Simulation summary

[HSE06 + SOC] tetragonal GaCd2AgTe4 in I-42m: intrinsic carrier density at 600 K = 1.1e+14 cm^-3, intrinsic carrier density at 900 K = 1e+16 cm^-3
[r2SCAN + SOC] Ag2CdSiSe2S2 in Fmm2 (remark: The undoped crystal's own electrons and holes change the coefficient by 10 μV/K or more up to 10¹⁸ per cm³ at 900 K, and the second set's often at heavier doping and lower temperature too. Those values hang on the gap, and on giving electrons and holes the same relaxation time. r2SCAN usually makes a gap too narrow. HSE06 gives these bands a gap of 1.54 eV): intrinsic carrier density at 600 K = 3.1e+15 cm^-3, intrinsic carrier density at 900 K = 1.3e+17 cm^-3
[r2SCAN + SOC] monoclinic Ba3Si2P4 in C2/c (remark: The undoped crystal's own electrons and holes change the coefficient by 10 μV/K or more up to 10¹⁹ per cm³ at 900 K, and the second set's often at heavier doping and lower temperature too. Those values, of which some even have their sign reversed, hang on the gap, and on giving electrons and holes the same relaxation time. r2SCAN usually makes a gap too narrow. HSE06 gives these bands a gap of 1.24 eV): intrinsic carrier density at 600 K = 2e+16 cm^-3, intrinsic carrier density at 900 K = 7e+17 cm^-3
[r2SCAN + SOC] trigonal Ga2Mg2Se5 in P-3m1 (remark: The undoped crystal's own electrons and holes change the coefficient by 10 μV/K or more up to 10¹⁸ per cm³ at 900 K, and the second set's often at heavier doping and lower temperature too. Those values hang on the gap, and on giving electrons and holes the same relaxation time. r2SCAN usually makes a gap too narrow. HSE06 gives these bands a gap of 1.24 eV): intrinsic carrier density at 600 K = 7.3e+15 cm^-3, intrinsic carrier density at 900 K = 2.2e+17 cm^-3
[r2SCAN + SOC] trigonal Sn5Bi2S8 in P-3m1 (remark: The undoped crystal's own electrons and holes change the coefficient by 10 μV/K or more up to 10²⁰ per cm³ at 300 K, up to 10²⁰ at 600 K and up to 10²⁰ at 900 K, and the second set's often at heavier doping and lower temperature too. Those values hang on the overlap, and on giving electrons and holes the same relaxation time. r2SCAN can close a real gap. HSE06 gives these bands no gap): intrinsic carrier density at 300 K = 1e+20 cm^-3, intrinsic carrier density at 600 K = 1.3e+20 cm^-3, intrinsic carrier density at 900 K = 1.7e+20 cm^-3
[HSE06 + SOC] tetragonal ordered CuGa0.5Al0.5Te2 in I-4: intrinsic carrier density at 900 K = 9.3e+15 cm^-3
[r2SCAN + SOC] ZrBr in R-3m (remark: The undoped crystal's own electrons and holes change the coefficient by 10 μV/K or more up to 10²⁰ per cm³ at 300 K, up to 10²⁰ at 600 K and up to 10²⁰ at 900 K, and the second set's often at heavier doping and lower temperature too. Those values, of which some even have their sign reversed, hang on the gap, and on giving electrons and holes the same relaxation time. r2SCAN usually makes a gap too narrow. HSE06 gives these bands a gap of 0.14 eV): intrinsic carrier density at 300 K = 9.1e+19 cm^-3, intrinsic carrier density at 600 K = 2.1e+20 cm^-3, intrinsic carrier density at 900 K = 3.3e+20 cm^-3
[HSE06 + SOC] tetragonal ordered InAs0.5P0.5 in I-42d: intrinsic carrier density at 600 K = 1.5e+15 cm^-3, intrinsic carrier density at 900 K = 5.3e+16 cm^-3